According to r²SCAN+rVV10, calcite-type GaBO3 (R-3c) has a net magnetization of 0.0 μB/atom.
At the r²SCAN+U level, NiO2Rb (Pbca) shows a shear modulus μ of 27 GPa and a Young's modulus E of 72 GPa.